Task: estimate the r²SCAN result for Si at the P position (site 3 of 4) in rhombohedral As4Ga3In5P4 (R3m, #160) (1/12 substitution).
Answer: substitution energy 1.93 eV

Task: estimate the r2SCAN+SOC result for Cl at the S position in cubic BiPdS (P213, #198) (1/8 substitution) (remark: doubtful: it includes the strain energy of another functional's geometry).
Answer: substitution energy -0.23 eV

Q: What does r²SCAN give for Fe substituting for Mo in Nb2MoRu (Fm-3m) (1 in 8)?
A: The substitution energy is 0.57 eV.

Task: estimate the PBEsol result for Sb substituting for As in La2AsSe (I41/amd) (1 in 8).
Answer: substitution energy 0.85 eV

Q: What does AM05 give for As at the Ir position in B2 AlIr (Pm-3m, #221) (1/16 substitution) (remark: doubtful: it includes the strain energy of another functional's geometry)?
A: The substitution energy is 3.34 eV.

Task: estimate the SevenNet-0 (machine-learned potential) result for H substituting for O (site 1 of 4) in Zn2Si3O8 (C2/m) (1 in 24).
Answer: substitution energy 4.13 eV

Task: estimate the HSE06 result for Na at the Ta position in C15 TaV2 (1/8 substitution) (remark: doubtful: it includes the strain energy of another functional's geometry).
Answer: substitution energy 4.99 eV

Q: What does r²SCAN give for Sc at the Ca position in rhombohedral CaCu3S3 (R-3, #148) (1/8 substitution)?
A: The substitution energy is -0.40 eV.

Task: estimate the r²SCAN result for Ge at the B position in rhombohedral B2Ga2O7Sr (R32, #155) (1/8 substitution).
Answer: substitution energy 3.81 eV

Q: What does r2SCAN+SOC give for Be at the Zn position in chalcopyrite Sb2SnZn (1/8 substitution) (remark: doubtful: it includes the strain energy of another functional's geometry)?
A: The substitution energy is 0.38 eV.

Task: estimate the PBEsol result for Ta substituting for Ti in WTiC2 (Pmm2) (1 in 8).
Answer: substitution energy -0.28 eV

Task: estimate the HSE06 result for F at the O position (next to 1 Nb) in monoclinic Mg3Nb2O8 (C2/m, #12) (1/16 substitution) (remark: doubtful: it includes the strain energy of another functional's geometry).
Answer: substitution energy 0.80 eV

Q: What does PBEsol give for Pd substituting for Pt (site 2 of 5) in Pt12GaSn3 (P4/mmm) (1 in 24)?
A: The substitution energy is -0.26 eV.

Task: estimate the PET-OMat-S (machine-learned potential) result for Zn at the Ta position (6-fold site) in epsilon-NTa (P-62m, #189) (1/18 substitution).
Answer: substitution energy 3.57 eV

Task: estimate the r²SCAN result for In at the Ga position (next to 1 As and 3 P) in hexagonal AsGa3P2 (P63mc, #186) (1/24 substitution).
Answer: substitution energy 0.40 eV

Q: What does SOGGA give for Ta at the Ge position in hexagonal Ge3Ti5 (P63/mcm, #193) (1/12 substitution) (remark: doubtful: it includes the strain energy of another functional's geometry)?
A: The substitution energy is 3.43 eV.

Q: What does PBEsol give for S substituting for Sb in AuSnSb (P213) (1 in 8)?
A: The substitution energy is -0.12 eV.

Task: estimate the SCAN+rVV10 result for H at the O position in LiNbO3-type MgO3Ti (1/24 substitution) (remark: doubtful: it includes the strain energy of another functional's geometry).
Answer: substitution energy 5.54 eV

Q: What does r²SCAN give for Ir at the Ge position in cubic Co7Ge6Ti4 (Im-3m, #229) (1/12 substitution)?
A: The substitution energy is 0.79 eV.

Task: estimate the SCAN+rVV10 result for Cd at the Ga position (site 5 of 6) in triclinic AlGa6Sb7 (P1, #1) (1/12 substitution) (remark: doubtful: it includes the strain energy of another functional's geometry).
Answer: substitution energy 0.50 eV

Task: estimate the MACE-MPA-0 (machine-learned potential) result for Tl substituting for Al (next to 2 Al and 10 Pt) in Pt5Al3 (Pbam) (1 in 12).
Answer: substitution energy 2.71 eV

Q: What does PBEsol give for Te at the S position (site 2 of 2) in monoclinic HfS6Zr3 (C2/m, #12) (1/18 substitution)?
A: The substitution energy is 1.75 eV.

Task: estimate the r²SCAN result for Na at the Ge position in alpha-PbO2-type GeO2 (1/16 substitution).
Answer: substitution energy 7.31 eV

Task: estimate the AM05 result for Cr at the Mg position in AlB2-type B2Mg (P6/mmm, #191) (1/8 substitution) (remark: doubtful: it includes the strain energy of another functional's geometry).
Answer: substitution energy -0.44 eV

Q: What does HSE06 give for Ca at the In position in cubic Ge2In2O7 (1/8 substitution) (remark: doubtful: it includes the strain energy of another functional's geometry)?
A: The substitution energy is -1.13 eV.

Q: What does PET-OMAD-S (machine-learned potential) give for P at the C position (site 1 of 2) in monoclinic C4Hf5O (C2/m, #12) (1/12 substitution)?
A: The substitution energy is 0.98 eV.

Task: estimate the r²SCAN result for Ag at the Zn position in monoclinic O6Sr2TeZn (C2/m, #12) (1/4 substitution).
Answer: substitution energy 3.99 eV

Q: What does vdW-DF2 give for S at the F position (site 2 of 3) in orthorhombic Ba2F5 (Ibam, #72) (1/20 substitution) (remark: doubtful: it includes the strain energy of another functional's geometry)?
A: The substitution energy is -1.07 eV.

Task: estimate the optB88-vdW result for B at the C position in rhombohedral C2MgNa2O6 (R-3, #148) (1/8 substitution) (remark: doubtful: it includes the strain energy of another functional's geometry).
Answer: substitution energy -1.12 eV

Q: What does r2SCAN+SOC give for Sr at the Zr position in WC-type TeZr (1/18 substitution) (remark: doubtful: it includes the strain energy of another functional's geometry)?
A: The substitution energy is 0.44 eV.

Q: What does PET-MAD-S 1.6 (machine-learned potential) give for Au at the Pd position (site 3 of 4) in rhombohedral Pd20Te7 (R-3, #148) (1/20 substitution)?
A: The substitution energy is 0.66 eV.

Q: What does PBEsol give for N at the O position in tetragonal ClOY (1/8 substitution)?
A: The substitution energy is 5.86 eV.